beta-quartz SiO2 by DFT-r2SCAN → crystal density 2.437 g/cm³, ⟨dNN⟩ 1.608 Å, lattice parameter along the a axis 5.059 Å, unit-cell parameter c 5.541 Å, shortest interatomic distance involving Si 1.608 Å; vs measured: density 2.533 g/cm³ (β-quartz), a = 5.01, c = 5.47 Å (high quartz (hexagonal), high-temperature form)
CoAu2AgIn2 [R3m] by DFT-r2SCAN → crystal density 10.37 g/cm³, ⟨dNN⟩ 2.709 Å, lattice parameter along the a axis 4.482 Å, unit-cell parameter c 21.84 Å, mean distance between the cobalt site and the 7 closest atoms 2.864 Å
RaO10 [P4/mmm, #123] by rev-vdW-DF2 → crystal density 3.163 g/cm³, ⟨dNN⟩ 1.394 Å, lattice parameter along the a axis 6.279 Å, unit-cell parameter c 5.142 Å, mean distance between the radium site and the 8 closest atoms 2.721 Å
Mg4CoPd2Ag [R-3m, #166] by DFT-r2SCAN (remark: not the ground state) → crystal density 6.164 g/cm³, ⟨dNN⟩ 2.710 Å, lattice parameter along the a axis 4.494 Å, unit-cell parameter c 22.04 Å, mean distance between the cobalt site and the 8 closest atoms 2.721 Å
Mg4Pt3Cd [P4/mmm, #123] by DFT-r2SCAN → crystal density 10.01 g/cm³, ⟨dNN⟩ 2.757 Å, lattice parameter along the a axis 4.284 Å, unit-cell parameter c 7.184 Å, mean distance between the cadmium site and the 12 closest atoms 2.928 Å
SrNbF6 [Fm-3m], -1.2% uniaxial strain along [110] by DFT-r2SCAN → crystal density 2.888 g/cm³, ⟨dNN⟩ 2.034 Å, min. F–1NN distance 1.980 Å, first-shell F bond distance (max.) 1.981 Å, average lateral strain 0.532 %
CsBiH [C2/m] by DFT-r2SCAN → crystal density 5.068 g/cm³, ⟨dNN⟩ 2.273 Å, lattice parameter along the a axis 13.66 Å, b-axis length 6.112 Å, unit-cell parameter c 5.383 Å, ∠(a, c) of the conventional cell 91.49 deg
NbAg4 [R-3m, #166] by DFT-r2SCAN → crystal density 10.01 g/cm³, ⟨dNN⟩ 2.873 Å, lattice parameter along the a axis 2.873 Å, unit-cell parameter c 36.48 Å, mean distance between the silver site and the 12 closest atoms 2.904 Å
TaTcIrIn [P42/mmc, #131] by DFT-r2SCAN → crystal density 14.91 g/cm³, ⟨dNN⟩ 2.767 Å, lattice parameter along the a axis 4.484 Å, unit-cell parameter c 6.488 Å, mean distance between the indium site and the 8 closest atoms 2.767 Å
La2Nb2SiO9 [C2/m, #12] by DFT-r2SCAN → crystal density 5.792 g/cm³, ⟨dNN⟩ 1.894 Å, lattice parameter along the a axis 17.07 Å, b-axis length 5.750 Å, unit-cell parameter c 7.982 Å, ∠(a, c) of the conventional cell 111.5 deg
ordered K0.5Na0.5Zn0.5Cd0.5Sb0.5P0.5 [P3m1, #156] by DFT-r2SCAN → crystal density 4.085 g/cm³, ⟨dNN⟩ 2.830 Å, lattice parameter along the a axis 4.442 Å, unit-cell parameter c 9.341 Å, mean distance between the phosphorus site and the 3 closest atoms 2.570 Å
Ba5MgTe5S [Cm, #8] by DFT-r2SCAN → crystal density 4.809 g/cm³, ⟨dNN⟩ 3.148 Å, lattice parameter along the a axis 8.437 Å, b-axis length 14.37 Å, unit-cell parameter c 8.435 Å, ∠(a, c) of the conventional cell 111.1 deg